First-principles data

r²SCAN on HSE06 geometries run on HfZrO4 (Pc), Cr on Hf's site, polar orthorhombic phase, Hf and Zr in alternate (001) planes, charge -2, spin 2, about C1 symmetry, nucleus: O with 1 Cr at 2.05 Å, 1 Hf at 2.07 Å and 1 Zr at 2.07 Å, 2.05 Å from the atom with the most spin (remark: in a test radical the isotropic part was over 25% off the all-electron value) finished: isotropic ¹⁷O hyperfine coupling a = 1.24 MHz, axial ¹⁷O hyperfine coupling b (A∥ = a + 2b) = 0.53 MHz
DFT (r2SCAN) run on intact Al–O bond close to the Al₂O₃/In₀.₅Ga₀.₅As(110) interface, 1.8 Å into the amorphous Al2O3 from interface 1, the upper (110) face of In0.5Ga0.5As against Al2O3, total charge 0, reaction: Al-O + H2 → Al-H + H-O (remark: one path at one site in one model; may include a change elsewhere in the stack; only H's modes are counted, with one too many at the saddle; not checked against measurements) finished: zero-point correction to the forward barrier (with hydrogen) = 0.030 eV, zero-point correction to the forward barrier (with deuterium) = 0.021 eV, zero-point correction to the reverse barrier (with hydrogen) = -0.062 eV, zero-point correction to the reverse barrier (with deuterium) = -0.044 eV, zero-point correction to the reaction energy (with hydrogen) = 0.092 eV, zero-point correction to the reaction energy (with deuterium) = 0.065 eV
BEEF-vdW + harmonic transition-state theory on rescaled rev-vdW-DF2 geometries and vibrations run on outward diffusion of N at the Al/Ru-terminated RuAl(110) surface, 1.3 N atoms/nm², from its most stable site up to 2.15 Å deep to that on the surface (remark: not checked against measurements) finished: log10 of the rate constant in s⁻¹ (200 °C) = 10.7, log10 of the rate constant in s⁻¹ (300 °C) = 11.1, log10 of the rate constant in s⁻¹ (400 °C) = 11.4
r²SCAN+rVV10 run on polar o-Hf₀.₅Zr₀.₅O₂ with 6.25% of the cations replaced by Sn, in-plane lattice fixed to the polar phase's (111) plane at -2% biaxial strain, most stable orientation of this phase, one Hf₁₅Zr₁₅Sn₂O₆₄ special quasirandom structure finished: volume per cation site = 32.71 Å³, mean in-plane stress (positive if tensile) = -8.5 GPa
hybrid DFT (HSE06) run on bixbyite In2O3 (Ia-3), N on O's site next to a vacancy of O, net spin 1 μB at charge +2 and 0 μB at charge +1, in a metastable form at charge +1 (remark: one charge is never the lowest (negative U); the host also self-traps holes; such energies were too low in their lab check) finished: vertical emission energy if radiative (hole capture at charge +1) = 0.26 eV, vertical photoionization energy (hole release from charge +2) = 2.25 eV
HSE06+D3(BJ)//r²SCAN+rVV10 run on adsorbed gold cluster of 4 atoms on single-layer MoSe₂, lowest-energy structure found, unreacted with the surface (remark: the same calculation in r2SCAN+rVV10 missed its lab check) finished: binding energy per atom against isolated adatoms (positive if bound) = 1.12 eV, binding energy per atom against free atoms (positive if bound) = 2.14 eV, energy to split into adsorbed clusters of 2 and 2 atoms = 1.21 eV
hybrid DFT (HSE06) run on tetragonal O₃SrTi (I4/mcm), cobalt at the titanium position (Co_Ti), charge +1, spin 1, about C1 symmetry, nucleus: O with 1 Co at 1.75 Å, 1 Ti at 2.27 Å and 4 Sr at 2.66 to 2.83 Å, 1.75 Å from the atom with the most spin (remark: a lower, rearranged state exists; some of the distortion may be the host's own) finished: isotropic ¹⁷O hyperfine coupling a = -14.8 MHz, axial ¹⁷O hyperfine coupling b (A∥ = a + 2b) = 14.8 MHz, quadrupole coupling eQVzz/h of ¹⁷O = -5.32 MHz, field-gradient asymmetry η = 0.05, net spin on the atom (in its Voronoi cell) = 0.276 electrons, net s spin on the atom (in its PAW sphere) = 0.005 electrons
r²SCAN+rVV10 run on (110) face of GaAs whose topmost Ga atoms each carry one OH and whose topmost As atoms each carry one H, band of the O-H stretch of weakly hydrogen-bonded OH bonded to Ga (one mode per cell) at the reacting site after the step O-H* + MoO2Cl2 → O-MoO2Cl* + HCl, cell area 1.4 nm² (remark: the product may have lower forms) finished: mean length of the stretching bonds = 0.968 Å, Cartesian force constant between the bond's two atoms (along the bond) = 47.8 eV/Å², hydrogen-bond length from H to O = 2.49 Å
r²SCAN+rVV10 on rev-vdW-DF2 geometries run on adsorbate-free Co(0001) surface, ordered monolayer of the phosphonic acid C12H24F3O3P (R-PO(OH)2 → RPO3H* + ½ H2, R = 12,12,12-trifluorododecyl), coverage 4.76 molecules nm⁻², 1 per surface cell (remark: this kind of calculation missed its lab check; such changes were mostly too negative) finished: change in work function on coating = -0.52 eV
DFT (r2SCAN) run on cubic OsSi (Pm-3m), free-standing (110) slab, 2.91 nm thick,, number of atomic layers N = 14 (remark: not checked against measurements) finished: excess energy over the bulk crystal (0 K) = 0.101 eV/atom, excess energy per nominal surface area (0 K) = 1.86 J/m²
rev-vdW-DF2 run on lone yttrium adatom on otherwise adsorbate-free β-Si₃N₄(0001) (remark: the same calculation in r2SCAN+rVV10 missed its lab check on barriers; the adatom is metastable, as it's lower once it enters or rearranges the surface; it may sink or react before it hops; the surface is metastable, as it has a lower form) finished: hopping diffusion barrier in the easiest direction = 1.747 eV
collision-limit rate theory on ωB97M-V//ωB97X-D3(BJ) run on gas-phase proton-transfer reaction Al(CH₃)₂Cl + CH₃CH₂OH → Al(CH₃CH₂O)(CH₃)₂ + HCl (remark: this method missed its lab check on rates; no saddle was found, and the real rate may be far lower) finished: log10 of an upper bound on the reaction probability per collision (100 °C, high-pressure limit) = -4.8, log10 of an upper bound on the reaction probability per collision (200 °C, high-pressure limit) = -4.0, log10 of an upper bound on the reaction probability per collision (300 °C, high-pressure limit) = -3.5, log10 of an upper bound on the reaction probability per collision (400 °C, high-pressure limit) = -3.2